First-principles data

Pbcn HfO₂ (111) slab in vacuum (3 cation layers), Miller indices referred to a 4.9 × 5.7 × 5.2 Å cell, clean surface by one-shot HSE06 on r2SCAN+rVV10 orbitals and geometries (remark: not checked against measurements) => energy of the uncleaved crystal above the bulk monoclinic phase (space group P21/c) 65.4 meV per cation
vacancy-compensated Ca-doped HfO₂ in the antipolar Pbca structure, 3.12% Ca on cation sites, 1.56% V_O on O sites, +2% biaxial strain relative to the polar phase's (111) plane, lowest-energy orientation for this phase, one Hf₃₁CaO₆₃ SQS cell by r2SCAN+rVV10 (remark: not checked against measurements) => total energy difference with respect to the Pca2_1 ferroelectric film -6.9 meV per formula unit
initially bare amorphous InGaZnO4, after adsorbing 12.0 HCl per nm², removal of one surface atom as ZnCl2(g), 1.16 nm² cell by RPBE//r2SCAN+rVV10 (remark: not checked against measurements; a rebuilt layer, which a real surface needn't reach; an upper bound; one patch of a glass that a learned potential made) => E_removal (easiest site found, any ligands from the surface) 0.61 eV
low quartz (silica), B_Si-Hᵢ associate, charge +1, spin 1/2, about C1 symmetry, nucleus: O with 1 B at 1.41 Å and 1 Si at 1.65 Å, 2.24 Å from the atom with the most spin by r2SCAN on HSE06 geometries (remark: HSE06, which gave the structure, may spread the hole too far; in a test radical the isotropic part was over 25% off the all-electron value) => isotropic ¹⁷O hyperfine constant A_iso -35.6 MHz, electron–nuclear dipolar coupling constant T for ¹⁷O (A∥ = A_iso + 2T) -49.2 MHz